* amorphous HfO2 surface with OH at an areal density of 6.7 nm⁻², surface O atom (bonded to H and Hf, and to Mo of the adsorbate; accepting an H bond from O; 1.8 Å below the adsorbate-free surface's top heavy atom) beside the adsorbed product of the step O-H* + MoO2Cl2 → O-MoO2Cl* + HCl, coverage 0.84 per nm²: PBEsol ΔSCF on r2SCAN+rVV10 geometries (remark: its lab check passed, but had no case like this; one small patch, and a learned potential made the glass; the product may have lower forms) O 1s BE (vs. E_vac of the adsorbate-free surface, one-point calibration to experiment) 536.38 eV, O 1s chemical shift referenced to the substrate's own O 1s line 1.87 eV